DFT results

Ti on B's site at the coherent twin boundary on (111) in BN (F-43m) (a rotation twin, charge +1) was studied in DFT (r2SCAN), where its QTAIM charge of Ti in the site adjacent to the fault plane equals 1.99 e, its d_min(Ti–X) at the site nearest the fault plane, X = any neighboring atom equals 1.802 Å, its titanium Bader net charge away from the fault (bulk-like site) equals 1.98 e and its Ti nearest-neighbour distance far from the fault plane equals 1.808 Å. Within B2GP-PLYP-D3(BJ)//ωB97X-D3(BJ), the Co(CO) + SiH3 dissociation channel of the isolated Co(SiH3)(CO) molecule (remark: not checked against measurements) is found to have an energy required to break the bond at T = 0 K of 2.91 eV. An O atom (bonded to 3 In; 2.55 Å from the defect) at an O vacancy (charge +2; the missing O was bonded to 3 In; nearest metals In at 2.1 Å, In at 2.2 Å, In at 2.6 Å, In at 2.7 Å and Zn at 3.6 Å) in amorphous mixed oxide of indium, gallium and zinc in the atomic proportions 3:1:2 was studied in DFT (r2SCAN) (remark: not checked against measurements; a learned potential made the glass; without the cell's charged background, about 0.2 eV higher per unit of positive charge; with the core hole its sign may differ), where its initial-state O 1s core-level shift (CLS) from the mean O binding energy in the defect-free film equals 0.26 eV and its initial-state oxygen 1s core-electron binding energy minus that of the same atom without the defect equals 0.50 eV. Within RPBE, the Al atom at the Mo/Ta coincidence interface with Mo(110) ∥ bcc Ta(110) (0.63 nm² of interface per solute atom, supercell with 9:8 surface cells, rotation angle 19.5°, in-plane strains in Ta of 1.1% and 1.1%) (remark: the same calculation in r2SCAN missed its lab check; an idealized interface, with no sites tried inside the Ta; an atom of the conductor has entered the other material) is found to have a Rice-Wang change in cleavage work per impurity atom (negative when embrittling), impurity left on the Mo side of the cleaved interface of -0.80 eV. wurtzite GaN with Er on 4.17% of the cation sites (stress-free, one quasi-random Ga46Er2N48 cell) was studied in DFT (PBEsol) (remark: not checked against measurements), where its longitudinal acoustic velocity along c (open circuit) equals 7.53 km s⁻¹. Mo(CO)6 adsorbed on bare TiSi2 (C54) (001) (1.57 nm² of surface per supercell) was studied in transition-state theory on rev-vdW-DF2//r2SCAN+rVV10 (remark: not checked against measurements; includes a rearrangement of the surface; the adsorbed molecule has a nearly broken bond; the slab has a lower form), where its Arrhenius activation energy of molecular desorption at 250 °C equals 2.84 eV, its log10 of the molecular desorption rate constant in s⁻¹ at 150 °C equals -13.6, its log10 of the molecular desorption rate constant in s⁻¹ at 250 °C equals -7.1, its log10 of the molecular desorption rate constant in s⁻¹ at 350 °C equals -2.8 and its log10 of the molecular desorption rate constant in s⁻¹ at 450 °C equals 0.4. An inhibitor layer of acetylacetone (enol) (bound by Hacac + OH* → C5H7O2* + H2O) on amorphous Al2O3 surface with an OH density of 7.2 nm⁻² (1.11 nm² of surface per supercell) was studied in ωB97M-V//r2SCAN+rVV10 (remark: r2SCAN+rVV10 missed its lab check on layers' densities and losses; one patch of a glass that a learned potential made; the slab has a lower form), where its reaction energy per molecule for raising the grafting density from 0 to 0.9 nm⁻² equals -0.78 eV, its reaction energy per molecule for raising the grafting density from 0.9 to 1.8 nm⁻² equals -0.62 eV, its reaction energy per molecule for raising the grafting density from 1.8 to 2.7 nm⁻² equals -0.30 eV, its reaction energy per molecule for raising the grafting density from 2.7 to 3.6 nm⁻² equals -0.10 eV and its reaction energy per molecule for raising the grafting density from 3.6 to 4.5 nm⁻² equals 0.76 eV. GaN (wurtzite), Zr content 12.5% of cation sites, compensating cation vacancies 4.17% of cation sites (fully relaxed, single Ga40Zr6N48 SQS, single domain) was studied in hybrid DFT (HSE06) (remark: not checked against measurements), where its piezoelectric coefficient e33 equals 1.43 C m⁻², its piezoelectric coefficient e31 equals -0.36 C m⁻², its piezoelectric coefficient e15 equals -0.24 C m⁻² and its clamped-film piezoelectric coefficient e31,f equals -0.86 C m⁻².